First-principles data

Crystal	Symmetry	System	Functional	Remark	Result
ScTi3	Pmmn, #59	neutral Ti vacancy (V_{Ti}) (site 1 of 2), 32-atom cell, Ti-rich	GGA-PBEsol	-	defect formation energy 2.2 eV
β2-Na2ThF6(10-10) surface	-	10.4 Å film	r²SCAN+SOC	-	ionization potential 8.2 eV
Zr3MoRu2Si3(010) surface	Amm2, #38	5.9 Å film	GGA-PBEsol	-	surface energy 2.7 J/m²
Hf5Ti2C7	P-1, #2	-	r²SCAN+D3(BJ)	-	density of states within about 0.4 eV of the Fermi level 0.135 states/eV per atom
Sr2RhGa6	P-3m1	(10-10) surface, 10.4 Å film	r²SCAN	-	work function 2.7 eV
Hf2Rh6C(111) surface	Fm-3m, #225	4.6 Å film	r²SCAN	-	surface energy 2.4 J/m²
NbMo3S3Se5	Cm	Bi substituting for Se (site 3 of 5), 1 in 10	mBEEF	doubtful: it includes the strain energy of another functional's geometry	substitution energy 2.0 eV
Mg2TiIn3S8	R-3m, #166	-	r²SCAN+rVV10	-	largest spin moment on one atom 0.845 μB